| compound | symmetry | system | method | result |
|---|---|---|---|---|
| Ga2AlN2As | P3m1 | - | SG4 | D(E) averaged from about 0.4 eV below to about 0.4 eV above E_F 0.151 states/eV per atom |
| Pb5SnS5Se | P3m1, no. 156 | biaxial ε_∥ = +2.4%, (0001) plane | DFT-HSE06 | calculated direct band gap 0.725 eV |
| CdAs2 | I4122 | -1.6% uniaxial strain along [001] | PET-OMAD-S (machine-learned potential) | average volume per atom 24.7 Å³ per atom |
| LiMgH3 | R3c, no. 161 | sheared by +0.75% between the [11-20] and [1-100] axes | WC | calculated direct band gap 4.162 eV |
| Al4PAs3 | P3m1, no. 156 | fixed Ga4PAs3 cell | DFT-HSE06 | calculated direct band gap 2.632 eV |
| MgZnO2 | P4/nmm | 4 + 4 superlattice | PET-OMat-S (machine-learned potential) | κ_l,avg (300 K) 6.727 W m-1 K-1; in-plane (⊥ c) lattice thermal conductivity at 300 K 6.682 W m-1 K-1; c-axis phonon thermal conductivity κ_ph at T = 300 K 6.817 W m-1 K-1; isotopically pure lattice thermal conductivity κ_pure at 300 K, averaged over x, y and z 6.819 W m-1 K-1 |
| CaMg2PAs | P3m1, no. 156 | - | DFT-PBEsol | static refractive index n(0) averaged over directions 2.940 |
| PbGe2Te3 | Cm | - | rev-vdW-DF2 | average volume per atom 31.9 Å³ per atom |